Computed values

α-cristobalite SiO2(101) with 4.9 single silanols per nm², reaction O-WCl4* + BEt3 → O-WEtCl3* + BEt2Cl (ligand swap with a co-reactant; following O-H* + WCl5 → O-WCl4* + HCl; the grafted W is bonded to one O and one OH of the surface), 1.63 nm² cell by r2SCAN+rVV10 (remark: not checked against measurements; the reference surface relaxed to a lower form) → adsorption energy before reaction (negative if bound) -0.61 eV, reaction energy from separated reactants to separated products 0.09 eV, reaction energy at the most stable site found, from separated reactants to separated products -0.02 eV, ΔE_rxn from the separated reactants to the adsorbed products, prior to desorption -0.18 eV, E_des (product) 0.27 eV
Ge(111) surface covered with adsorbed hydrogen, reaction SiH3CH3(g) + H* → SiH2CH3* + H2(g) (exchange with a surface group; the two bonds swap partners) at a surface Ge atom, in-plane supercell area 1.25 nm² by r2SCAN+rVV10 (remark: not checked against measurements) → adsorption energy before reaction (negative if bound) -0.17 eV, reaction energy from separated reactants to separated products -0.34 eV, ΔE_rxn from the separated reactants to the adsorbed products, prior to desorption -0.36 eV, E_des (product) 0.03 eV
2×1-reconstructed Si(001) with rebonded SB steps, otherwise H-terminated, reaction SiH3Cl(g) → SiH2Cl* + H* (dissociative adsorption) at the two atoms of the upper terrace's last dimer (bare Si and bare Si), in-plane supercell area 4.73 nm² by HSE06-D3(BJ)//r2SCAN+rVV10 (remark: not checked against measurements) → adsorption energy before reaction (negative if bound) -0.43 eV, reaction energy relative to the separated reactants -2.39 eV